Simulation summary

r2SCAN meta-GGA run on ZrGaSb (zirconium gallium antimonide) [Fdd2] finished: electrons per atom (filled shells, Sb 5s) = 1.5, band centre from the Fermi level (filled shells, Sb 5s) = -9.56 eV, electrons per atom (filled shells, Sb 5p) = 3.2, band centre from the Fermi level (filled shells, Sb 5p) = -3.42 eV